Simulation summary

Crystal  Functional  Remark  Result
asymmetric 43.2° grain boundary (5 -8 4)/(-10 -2 1) (Σ35) in fcc Cu  r²SCAN + Landauer transport  this method missed its lab check; a form of nearly equal energy has another resistance  specific resistance 0.179 fΩ m²; mean electron reflection probability (incident from the (5 -8 4) grain) 16.7 %; mean electron reflection probability (incident from the (-10 -2 1) grain) 16.9 %; Landauer conductance per area 0.9392 ×10¹⁵ S/m²
[1$\bar{1}$00] symmetric tilt grain boundary with boundary plane (11$\bar{2}$3) in hcp Re  PBEsol with spin–orbit coupling + Landauer transport  the same calculation in r2SCAN missed its lab check  specific resistance 1.21 fΩ m²; mean electron reflection probability 54.4 %; Landauer conductance per area 0.4513 ×10¹⁵ S/m²
CsCl-type IrAl 1/2[1 $\bar{1}$ 1](3 1 0) antiphase boundary  r²SCAN + Landauer transport  this method missed its lab check on pure metals' clean boundaries  specific resistance 3.38 fΩ m²; mean electron reflection probability 51.7 %; Landauer conductance per area 0.1529 ×10¹⁵ S/m²
[1$\bar{2}$10] symmetric tilt grain boundary with boundary plane (20$\bar{2}$3) in hcp Os  PBEsol with spin–orbit coupling + Landauer transport  the same calculation in r2SCAN missed its lab check  specific resistance 0.798 fΩ m²; mean electron reflection probability 52.0 %; Landauer conductance per area 0.6517 ×10¹⁵ S/m²